Computed values

At the Ziman's formula (on r2SCAN's electron-phonon coupling, with PBEsol's spin-orbit correction) level, Ta3B8 (P6/mmm, #191) (spin-orbit: if heavy) shows a phonon-limited TCR at 300 K (r2SCAN, including any SOC correction) of 0.478 % per K.
At the Ziman's formula (on r2SCAN's electron-phonon coupling, with PBEsol's spin-orbit correction) level, HfZn2Al (P4/mmm) (spin-orbit: if heavy) shows a phonon-limited TCR at 300 K (r2SCAN, including any SOC correction) of 0.363 % per K.
According to Ziman's formula (on r2SCAN's electron-phonon coupling, with PBEsol's spin-orbit correction), Sc4BiS2 (Cmcm) has a phonon-limited TCR at 300 K (r2SCAN, including any SOC correction) of 0.368 % per K.
According to Ziman's formula (on r2SCAN's electron-phonon coupling, with PBEsol's spin-orbit correction), ScHfN2 (P4/nmm, #129) (spin-orbit: if heavy) has a phonon-limited TCR at 300 K (r2SCAN, including any SOC correction) of 0.455 % per K.
According to Ziman's formula (on r2SCAN's electron-phonon coupling, with PBEsol's spin-orbit correction), Sc2AsTe (R-3m, #166) (spin-orbit: if heavy) has a phonon-limited TCR at 300 K (r2SCAN, including any SOC correction) of 0.374 % per K.
At the Ziman's formula (on r2SCAN's electron-phonon coupling, with PBEsol's spin-orbit correction) level, Ir3In3Ge4 (Im-3m, #229) (spin-orbit: if heavy) shows a phonon-limited TCR at 300 K (r2SCAN, including any SOC correction) of 0.355 % per K.
At the Ziman's formula (on r2SCAN's electron-phonon coupling, with PBEsol's spin-orbit correction) level, HfAl2 (Fd-3m, #227) (spin-orbit: if heavy) shows a phonon-limited TCR at 300 K (r2SCAN, including any SOC correction) of 0.375 % per K.
According to Ziman's formula (on r2SCAN's electron-phonon coupling, with PBEsol's spin-orbit correction), Ti2SnC MAX phase (spin-orbit: if heavy) has a phonon-limited TCR at 300 K (r2SCAN, including any SOC correction) of 0.419 % per K.
At the Ziman's formula (on r2SCAN's electron-phonon coupling, with PBEsol's spin-orbit correction) level, Li2PtSi (F-43m, #216) (spin-orbit: if heavy) shows a phonon-limited TCR at 300 K (r2SCAN, including any SOC correction) of 0.382 % per K.
According to Ziman's formula (on r2SCAN's electron-phonon coupling, with PBEsol's spin-orbit correction), Ta2WTc (Fm-3m, #225) (spin-orbit: if heavy) has a phonon-limited TCR at 300 K (r2SCAN, including any SOC correction) of 0.371 % per K.
At the Ziman's formula (on r2SCAN's electron-phonon coupling, with PBEsol's spin-orbit correction) level, MoSi2-type Hf2Cu (I4/mmm, #139) (spin-orbit: if heavy) shows a phonon-limited TCR at 300 K (r2SCAN, including any SOC correction) of 0.348 % per K.
According to Ziman's formula (on r2SCAN's electron-phonon coupling, with PBEsol's spin-orbit correction), Rb3Au3Zn4 (P-3m1, #164) (spin-orbit: if heavy) has a phonon-limited TCR at 300 K (r2SCAN, including any SOC correction) of 0.342 % per K.
At the Ziman's formula (on r2SCAN's electron-phonon coupling, with PBEsol's spin-orbit correction) level, HfTiN (Cmmm) shows a phonon-limited TCR at 300 K (r2SCAN, including any SOC correction) of 0.422 % per K.
At the Ziman's formula (on r2SCAN's electron-phonon coupling, with PBEsol's spin-orbit correction) level, NbW7 (P4/mmm, #123) shows a phonon-limited TCR at 300 K (r2SCAN, including any SOC correction) of 0.372 % per K.
According to Ziman's formula (on r2SCAN's electron-phonon coupling, with PBEsol's spin-orbit correction), Hf2AsSe2 (R-3m) (spin-orbit: if heavy) has a phonon-limited TCR at 300 K (r2SCAN, including any SOC correction) of 0.347 % per K.
At the Ziman's formula (on r2SCAN's electron-phonon coupling, with PBEsol's spin-orbit correction) level, RhIr2Sn3 (Amm2) (spin-orbit: if heavy) shows a phonon-limited TCR at 300 K (r2SCAN, including any SOC correction) of 0.351 % per K.
At the Ziman's formula (on r2SCAN's electron-phonon coupling, with PBEsol's spin-orbit correction) level, Li2AuSn (F-43m, #216) (spin-orbit: if heavy) shows a phonon-limited TCR at 300 K (r2SCAN, including any SOC correction) of 0.360 % per K.
According to Ziman's formula (on r2SCAN's electron-phonon coupling, with PBEsol's spin-orbit correction), ScHf3Os4 (Im-3m, #229) (spin-orbit: if heavy) has a phonon-limited TCR at 300 K (r2SCAN, including any SOC correction) of 0.362 % per K.
According to Ziman's formula (on r2SCAN's electron-phonon coupling, with PBEsol's spin-orbit correction), CaPtSi (P213) (spin-orbit: if heavy) has a phonon-limited TCR at 300 K (r2SCAN, including any SOC correction) of 0.371 % per K.
At the Ziman's formula (on r2SCAN's electron-phonon coupling, with PBEsol's spin-orbit correction) level, In2SbTe (P4/mmm, #123) (spin-orbit: if heavy) shows a phonon-limited TCR at 300 K (r2SCAN, including any SOC correction) of 0.342 % per K.
At the Ziman's formula (on r2SCAN's electron-phonon coupling, with PBEsol's spin-orbit correction) level, LiAg6Au (P4/mmm, #123) (spin-orbit: if heavy) shows a phonon-limited TCR at 300 K (r2SCAN, including any SOC correction) of 0.353 % per K.
At the Ziman's formula (on r2SCAN's electron-phonon coupling, with PBEsol's spin-orbit correction) level, PdTe (R3m, #160) (spin-orbit: if heavy) shows a phonon-limited TCR at 300 K (r2SCAN, including any SOC correction) of 0.347 % per K.
At the Ziman's formula (on r2SCAN's electron-phonon coupling, with PBEsol's spin-orbit correction) level, KIn2Sb2 (R-3m, #166) (spin-orbit: if heavy) shows a phonon-limited TCR at 300 K (r2SCAN, including any SOC correction) of 0.344 % per K.
At the Ziman's formula (on r2SCAN's electron-phonon coupling, with PBEsol's spin-orbit correction) level, TaRe2Al (Fm-3m, #225) (spin-orbit: if heavy) shows a phonon-limited TCR at 300 K (r2SCAN, including any SOC correction) of 0.362 % per K.
According to Ziman's formula (on r2SCAN's electron-phonon coupling, with PBEsol's spin-orbit correction), Pd2TeSe2 (R-3m, #166) (spin-orbit: if heavy) has a phonon-limited TCR at 300 K (r2SCAN, including any SOC correction) of 0.349 % per K.
According to Ziman's formula (on r2SCAN's electron-phonon coupling, with PBEsol's spin-orbit correction), Ta3Ru2 (R-3m, #166) (spin-orbit: if heavy) has a phonon-limited TCR at 300 K (r2SCAN, including any SOC correction) of 0.357 % per K.
According to Ziman's formula (on r2SCAN's electron-phonon coupling, with PBEsol's spin-orbit correction), Sc4SnSb3 (Pm-3m, #221) (spin-orbit: if heavy) has a phonon-limited TCR at 300 K (r2SCAN, including any SOC correction) of 0.367 % per K.
At the Ziman's formula (on r2SCAN's electron-phonon coupling, with PBEsol's spin-orbit correction) level, YThH4 (P4/mmm, #123) (spin-orbit: if heavy) shows a phonon-limited TCR at 300 K (r2SCAN, including any SOC correction) of 0.418 % per K.
According to Ziman's formula (on r2SCAN's electron-phonon coupling, with PBEsol's spin-orbit correction), Mg3Ta4ReAu4 (P4/mmm, #123) (spin-orbit: if heavy) has a phonon-limited TCR at 300 K (r2SCAN, including any SOC correction) of 0.344 % per K.
At the Ziman's formula (on r2SCAN's electron-phonon coupling, with PBEsol's spin-orbit correction) level, Pt3Sn2Bi (Cmcm, #63) shows a phonon-limited TCR at 300 K (r2SCAN, including any SOC correction) of 0.342 % per K.
According to Ziman's formula (on r2SCAN's electron-phonon coupling, with PBEsol's spin-orbit correction), Cs2Au3Zn3 (R-3m, #166) (spin-orbit: if heavy) has a phonon-limited TCR at 300 K (r2SCAN, including any SOC correction) of 0.340 % per K.
At the Ziman's formula (on r2SCAN's electron-phonon coupling, with PBEsol's spin-orbit correction) level, RbY4BiTe4 (R3m, #160) (spin-orbit: if heavy) shows a phonon-limited TCR at 300 K (r2SCAN, including any SOC correction) of 0.346 % per K.